r2SCAN meta-GGA gives triclinic AlVO4 [P-1] a theoretical E_gap of 3.5 eV.